Calculated properties

[GGA-PBEsol] tetragonal CaCuAsN (P4/nmm, #129) (remark: without LO-TO splitting): highest optical phonon frequency at Γ = 779 cm^-1
[r²SCAN+rVV10] orthorhombic AuC₂N₃ (Cmcm, #63): volume per atom = 13.5 Å3/atom
[BEEF-vdW] rhombohedral Pb₃CdSe₂Te₂ (R-3m, #166) (remark: doubtful: it includes the strain energy of another functional's geometry): formation energy from the elements = -0.45 eV/atom
[r2SCAN meta-GGA] NbTiSb (P4/nmm): formation energy from the elements = -0.30 eV/atom
[HISS] monoclinic SnSi₄Ge₂C (Cm, #8), -1.5% biaxial strain in the (001) plane: volume per atom = 18.6 Å3/atom
[r2SCAN meta-GGA] orthorhombic Li₂H₆SO₃ (Amm2, #38): theoretical band-gap energy = 3.63 eV
[r2SCAN meta-GGA] B2 PdAl (Pm-3m): volume per atom = 14.2 Å3/atom
[GGA-PBEsol] tetragonal Zr₃BC₃ (P4/mmm, #123): single-crystal elastic constant C33 = 510.6 GPa, single-crystal elastic constant C44 = 99.11 GPa, Voigt-Reuss-Hill Poisson ratio ν_VRH = 0.231, longitudinal sound velocity v_l (polycrystalline) = 7.949 km s⁻¹, isotropic aggregate V_S = 4.704 km s⁻¹, Debye temperature derived from elastic moduli = 676.1 K